{"compound": "monoclinic hafnium(IV) oxide", "space_group": "P2_1/c, no. 14", "system": "(S(O)–Y(Hf)) defect complex, charge -1, on the O site with 3 Hf at 2.04 to 2.14 Å, atom: Y with 6 O at 2.16 to 2.36 Å and 1 S at 2.67 Å, part of the defect", "method": "r2SCAN ΔSCF", "remark": "such values missed their lab check, which had only other elements", "core-level Y 3d binding-energy shift (relative to Y on Hf's site at charge -1) [eV]": 0.08, "initial-state part of the Y 3d shift (relative to Y on Hf's site at charge -1) [eV]": 0.24, "final-state (screening) part of the Y 3d shift (relative to Y on Hf's site at charge -1) [eV]": -0.16}
{"compound": "cubic Y2O3", "space_group": "Ia-3", "system": "Ca on Y's site next to interstitial H, charge 0, on the Y site with 6 O at 2.28 Å, atom: Y with 6 O at 2.23 to 2.34 Å and 1 H at 2.36 Å, 2.4 Å from the defect", "method": "r2SCAN ΔSCF", "remark": "such values missed their lab check, which had only other elements", "core-level Y 3d binding-energy shift (relative to the same site in the perfect crystal) [eV]": 0.08, "core-level Y 3d binding-energy shift (relative to the mean over Y's sites in the perfect crystal) [eV]": 0.05, "initial-state part of the Y 3d shift (relative to the same site in the perfect crystal) [eV]": 0.08, "final-state (screening) part of the Y 3d shift (relative to the same site in the perfect crystal) [eV]": 0.00}